Crystal & Space group & System & experimental value & Method & Remark & Result \\
\hline
GeSi4C5 & R3m & Sb substituting for Si (site 2 of 4), 1 in 16 & - & PBE & - & calculated maximum gap around the Fermi energy 1.576 eV; calculated highest occupied to lowest unoccupied eigenvalue gap 0.000 eV \\
GaBSb$_{2}$ & No. 160 & Ge on the Sb site (next to 1 B and 3 Ga), doped with 25% germanium & - & r2SCAN & - & DOS within ~0.4 eV of E$_{F}$ 0.173 states/eV per atom \\
RuLaSi & No. 129 & Ni on the Ru site, site fraction 1/8 & - & PBE & - & DOS within ~0.4 eV of E$_{F}$ 0.613 states/eV per atom \\
Hf$_{2}$AlRbS$_{4}$O$_{2}$ & No. 65 & - & - & LDA & - & volume per atom 19.7 Å3/atom \\
lautite (CuAsS) & - & (100)-oriented surface, 22.9 Å thick film & - & PET-OMAD-S (machine-learned potential) & - & surface formation energy 0.43 J m⁻² \\
ordered In$_{0.5}$Ga$_{0.5}$P$_{0.5}$As$_{0.5}$ & No. 25 & neutral As monovacancy, 32-atom simulation cell & - & r2SCAN & - & net magnetic moment of the simulation cell (spin only) 1 μB; maximum site-projected spin moment 0.069 μB \\
rock-salt yttrium nitride & - & (110)-oriented surface, 8.6 Å thick film & - & PBEsol & - & surface formation energy 2.48 J m⁻² \\
ordered WVS3.5Te0.5 & No. 156 & - & - & PBE+D3(BJ) & - & DOS within ~0.4 eV of E$_{F}$ 0.381 states/eV per atom; spin polarization around the Fermi energy -24.66 %; maximum site-projected spin moment 0.768 μB \\
ordered Cd$_{0.5}$Zn$_{0.5}$Te & No. 122 & (110)-oriented surface, 11.1 Å thick film & - & PBEsol & - & conduction band minimum below the vacuum level 3.73 eV \\
GaLaBaO$_{4}$ & No. 107 & neutral Ga monovacancy, 35-atom simulation cell & - & PBE+D3 & - & calculated maximum gap around the Fermi energy 3.026 eV; calculated highest occupied to lowest unoccupied eigenvalue gap 0.000 eV \\
orthorhombic tridymite (silica) & No. 20 & (110)-oriented surface, 4.4 Å thick film & bulk SiO2 (phase not stated): band gap 9.0 eV (indirect) & PBE+D3 & - & calculated band gap E$_{g}$ 5.54 eV \\
InSbTe3 & R3m & sheet, 1 layer & - & vdW-DF2 & doubtful: it includes the strain energy of another functional's geometry & enthalpy of formation 0.02 eV per atom \\